According to HSE06 ΔSCF, a Si atom (bonded to 1 H at 1.59 Å and 3 Si at 2.33 to 2.34 Å; bonded to the added H; 7.4 Å into the Si from the interface) at interstitial H (charge +1; 9.0 Å into the Si from the interface) in a stack of SiO2 film on the Si(111) substrate (remark: atoms' shifts narrowly missed their lab check; one small model of the interface; the frozen core made Si's shifts 12% too large in test molecules) has a ΔEB(Si 2p) referenced to the mean EB inside the Si without the defect of 1.14 eV.